Calculated properties

- bare m-HfO2(-111) surface, ordered monolayer of the carboxylic acid C11H5F17O2 (R-COOH → RCOO* + H*, R = 1H,1H,2H,2H-perfluorodecyl, H* on a surface anion), 2.29 molecules per square nanometre, with 1 in the computational cell: optB88-vdW on rev-vdW-DF2 geometries (remark: this kind of calculation missed its lab check; such changes were mostly too negative) WF shift vs. uncoated substrate (flat-band vacuum-level step) -1.52 eV